rev-vdW-DF2 run on elementary step IrO(acac)* → IrO* + acac* over the Ir(111) slab, acac: acetylacetonate (remark: this method puts whole depositions too far uphill) finished: energy change of the surface reaction, each species adsorbed on its own = -0.57 eV
RPBE run on θ-tantalum(III) nitride, O replacing N (remark: a doubtful electronic state; not checked against measurements) finished: lowest principal elastic dipole moment (positive sign: defect expands the lattice) = 0.0 eV, intermediate principal elastic dipole component (sign convention: positive = expansive) = 0.0 eV, P_1 (elastic dipole principal values ordered P_1 ≥ P_2 ≥ P_3, positive for dilatation of the crystal) = 3.7 eV
RPBE on r²SCAN+rVV10 geometries run on one titanium atom on free-standing monolayer 1H-WS2 with a vacancy of one tungsten and three of its sulfur neighbours (cut from the upper face) (remark: not checked against measurements; leaving the opening costs more; this method shows no barrier at that structure) finished: E_a for penetration of the sheet from above, from the landing site = -0.03 eV
HSE06 ΔSCF on r²SCAN+rVV10 geometries run on clean monoclinic ZrO2(-111) surface, surface O atom (bonded to 3 Zr, and to Mo of the adsorbate; 1.2 Å below the adsorbate-free surface's top heavy atom) beside the adsorbed product of the step MoO2Cl2 → MoO2Cl* + Cl*, coverage = 0.75/nm2 (remark: its lab check passed, but had no case like this; the product may have lower forms) finished: O 1s binding energy (referenced to the vacuum level of the adsorbate-free surface, calibrated to one measured line) = 535.34 eV, oxygen 1s core-electron binding energy shift (ΔCEBE) from the same level in the substrate = 0.17 eV
a collision-limit estimate on ωB97M-V//PBE0-D3(BJ) run on gas-phase reaction In(acac)3 → In(acac)2 + acac, acac: acetylacetonato (remark: not checked against measurements) finished: log10 k_∞ (s⁻¹), upper bound, 200 °C = -19.5, log10 k_∞ (s⁻¹), upper bound, 300 °C = -12.3, log10 k_∞ (s⁻¹), upper bound, 400 °C = -7.2
PBE0-D3(BJ)//ωB97X-D3(BJ) run on the gas-phase ion-pair formation e⁻ + Te(NMe2)(OH) → Te(OH)⁻ + NMe2⁺ + e⁻ (remark: not checked against measurements; a ground state's spin is unsure; the ion is taken intact, though it has a lower isomer) finished: thermochemical threshold at 0 K = 8.84 eV
RPBE//rev-vdW-DF2 run on HF* → F* + H* on CO-precovered Ru(0001) (3.9 CO/nm²), slab area 1.02 × 10⁻¹⁴ cm² per cell (remark: it binds differently on the clean surface) finished: transition-state energy relative to that on the clean surface, both referenced to the gas phase = 0.06 eV
ωB97M-V//r²SCAN+rVV10 run on a-Al2O3 slab with 7.2 surface OH per nm², reaction C8H17S* + H* → OctSH at a full inhibitor layer of 1-octanethiol (bound by OctSH + OH* → C8H17S* + H2O; 4.5 per nm²), 1.11 nm² of surface per supercell (remark: r2SCAN+rVV10 missed its lab check on layers' densities and losses; one patch of a glass that a learned potential made; the saddle may be that of another motion; the slab has a lower form) finished: activation energy = 1.15 eV